Mg4SiGeO8 (F-43m), +1.5% biaxial strain in the (001) plane, other dimensions held by r²SCAN -> ⟨σ$_{∥}$⟩ (tension positive) 6.096 GPa
Sc$_{5}$CoGa$_{4}$ (P4/mmm), -3% biaxial strain in the (001) plane by GGA-PBEsol -> ⟨σ$_{∥}$⟩ (tension positive) -2.244 GPa